[HISS + transition-state theory with a kT/h prefactor] O₂Si≡Si• centre near the SiO2/Si(110) interface, 1.4 Å into the amorphous SiO2 from interface 1, total charge 0, reaction: Si-H → bare Si + H on a nearby anion (remark: one path at one site in one model; the same calculation in HSE06 missed its lab check): common logarithm of the forward rate coefficient in s⁻¹, with zero-point correction, at 125 °C = -33.5, common logarithm of the forward rate coefficient in s⁻¹, with zero-point correction, at 400 °C = -14.3, zero-point-corrected log10 of the reverse reaction rate in s⁻¹ at 125 °C = 2.3, zero-point-corrected log10 of the reverse reaction rate in s⁻¹ at 400 °C = 6.9
[RPBE + transition-state theory with a kT/h prefactor] an N dangling bond (backed by two Si) near the interface of Si3N4 on the polar faces of GaN, 3.3 Å into the amorphous Si3N4 from interface 2, the N face, (000-1), of GaN against Si3N4, total charge 0, reaction: N-H → bare N + H on a nearby anion (remark: one path at one site in one model; the reactants have a lower arrangement; not checked against measurements): common logarithm of the forward rate coefficient in s⁻¹, with zero-point correction, at 125 °C = -6.1, common logarithm of the forward rate coefficient in s⁻¹, with zero-point correction, at 400 °C = 1.9
[LC-ωPBE + transition-state theory with a kT/h prefactor] a Si dangling bond (backed by two Si and one O) near the interface of SiO2 on Si0.75Ge0.25(001) strained to Si, 0.7 Å into the Si0.75Ge0.25 from interface 2, total charge 0, reaction: Si• + HF → Si-F + H (remark: one path at one site in one model; the released atom ends up bonded, not free; not checked against measurements): common logarithm of the forward rate coefficient in s⁻¹, with zero-point correction, at 125 °C = -0.3, common logarithm of the forward rate coefficient in s⁻¹, with zero-point correction, at 400 °C = 5.3, zero-point-corrected log10 of the reverse reaction rate in s⁻¹ at 125 °C = -10.4, zero-point-corrected log10 of the reverse reaction rate in s⁻¹ at 400 °C = -0.7
[HSE06 + transition-state theory with a kT/h prefactor] near-interface oxygen vacancy in a-ZrO2/a-SiO2, 0.3 Å into the amorphous ZrO2 from interface 1, total charge +2, reaction: H in the O vacancy + H on a nearby anion → the vacancy + H2 (remark: one path at one site in one model; the reactants have a lower arrangement; not checked against measurements): common logarithm of the forward rate coefficient in s⁻¹, with zero-point correction, at 125 °C = -6.9, common logarithm of the forward rate coefficient in s⁻¹, with zero-point correction, at 400 °C = 1.5
[HISS + transition-state theory with a kT/h prefactor] Si dangling bond backed by three C near the nitrided SiO2/4H-SiC interface on the polar faces, 0.7 Å into the 4H-SiC from interface 1, the Si face, (0001), of 4H-SiC against nitrided SiO2, total charge 0, reaction: Si-H + H2O → Si-OH + H2 (remark: one path at one site in one model; not checked against measurements): common logarithm of the forward rate coefficient in s⁻¹, with zero-point correction, at 125 °C = -5.1, common logarithm of the forward rate coefficient in s⁻¹, with zero-point correction, at 400 °C = 2.5, zero-point-corrected log10 of the reverse reaction rate in s⁻¹ at 125 °C = -23.4, zero-point-corrected log10 of the reverse reaction rate in s⁻¹ at 400 °C = -8.3
[HSE06 + transition-state theory with a kT/h prefactor] an O vacancy near the interface of HfO2/SiO2 on Si(001), 0.3 Å into the Si from interface 1, the upper (001) face of Si against SiO2, total charge 0, reaction: Si-Si + H2 → Si-H + H-Si (remark: one path at one site in one model; not checked against measurements): common logarithm of the forward rate coefficient in s⁻¹, with zero-point correction, at 125 °C = -16.8, common logarithm of the forward rate coefficient in s⁻¹, with zero-point correction, at 400 °C = -4.4, zero-point-corrected log10 of the reverse reaction rate in s⁻¹ at 125 °C = -5.7, zero-point-corrected log10 of the reverse reaction rate in s⁻¹ at 400 °C = 2.2
[r2SCAN + transition-state theory with a kT/h prefactor] near-interface oxygen vacancy in a-SiO2/a-InGaZnO4, 1.3 Å into the amorphous SiO2 from interface 2, total charge +1, reaction: among the atoms of Si-H-Si, a step that breaks In-O, Zn-O, Zn-O, O-Si and Si-H and forms In-O, Zn-O, Si-Si and O-H (remark: one path at one site in one model; a more direct path may be much lower; not checked against measurements): common logarithm of the forward rate coefficient in s⁻¹, with zero-point correction, at 125 °C = -42.9, common logarithm of the forward rate coefficient in s⁻¹, with zero-point correction, at 400 °C = -19.9
[HISS + transition-state theory with a kT/h prefactor] near-interface oxygen vacancy in a-HfO2/a-InGaZnO4, 0.8 Å into the amorphous InGaZnO4 from interface 1, total charge +1, reaction: H in the O vacancy → the vacancy + H on a nearby anion (remark: one path at one site in one model; may include a change elsewhere in the stack; not checked against measurements): common logarithm of the forward rate coefficient in s⁻¹, with zero-point correction, at 125 °C = -0.2, common logarithm of the forward rate coefficient in s⁻¹, with zero-point correction, at 400 °C = 5.4, zero-point-corrected log10 of the reverse reaction rate in s⁻¹ at 125 °C = 0.5, zero-point-corrected log10 of the reverse reaction rate in s⁻¹ at 400 °C = 5.8
[HISS + transition-state theory with a kT/h prefactor] near-interface oxygen vacancy in a-HfO2/a-InGa3Zn2O8, 0.2 Å into the amorphous HfO2 from interface 1, total charge +2, reaction: H in the O vacancy + H on a nearby anion → the vacancy + H2 (remark: one path at one site in one model; an end point may not be fully relaxed; the reactants have a lower arrangement; not checked against measurements): common logarithm of the forward rate coefficient in s⁻¹, with zero-point correction, at 125 °C = 10.5, common logarithm of the forward rate coefficient in s⁻¹, with zero-point correction, at 400 °C = 11.7
[r2SCAN + transition-state theory with a kT/h prefactor] near-interface oxygen vacancy in a-HfO2/a-InGaZn4O7, 0.6 Å into the amorphous InGaZn4O7 from interface 1, total charge +1, reaction: H in the O vacancy → the vacancy + H on a nearby anion (remark: one path at one site in one model; not checked against measurements): common logarithm of the forward rate coefficient in s⁻¹, with zero-point correction, at 125 °C = 2.2, common logarithm of the forward rate coefficient in s⁻¹, with zero-point correction, at 400 °C = 6.8
[RPBE + transition-state theory with a kT/h prefactor] regular hafnium-oxygen bond near the interface of amorphous HfO2 on amorphous In2O3, 2.0 Å into the amorphous HfO2 from interface 1, total charge 0, reaction: Hf-O + H2O → Hf-OH + H-O (remark: one path at one site in one model; the bonds that change differ from those named; may include a change elsewhere in the stack; not checked against measurements): common logarithm of the forward rate coefficient in s⁻¹, with zero-point correction, at 125 °C = -0.8, common logarithm of the forward rate coefficient in s⁻¹, with zero-point correction, at 400 °C = 5.0, zero-point-corrected log10 of the reverse reaction rate in s⁻¹ at 125 °C = -4.1, zero-point-corrected log10 of the reverse reaction rate in s⁻¹ at 400 °C = 3.1
[r2SCAN + transition-state theory with a kT/h prefactor] AsGaIn≡As• centre near the interface of Al2O3 on As-terminated In0.5Ga0.5As(001), 1.4 Å into the In0.5Ga0.5As from interface 2, the lower As-terminated (001) face of In0.5Ga0.5As against Al2O3, total charge 0, reaction: As-H → bare As + H in a nearby bond (remark: one path at one site in one model; the bonds that change differ from those named; the reactants have a lower arrangement; not checked against measurements): common logarithm of the forward rate coefficient in s⁻¹, with zero-point correction, at 125 °C = 6.9, common logarithm of the forward rate coefficient in s⁻¹, with zero-point correction, at 400 °C = 9.6